DFT results

DFT-r2SCAN run on trigonal Na2Co3S6 (P-31m) finished: ρ = 3.63 g cm⁻³, decomposition energy ΔEd (compound minus competing phases) = 24 meV per atom, cohesive energy = 3.81 eV per atom, DOS at the Fermi level = 0.72 per eV per atom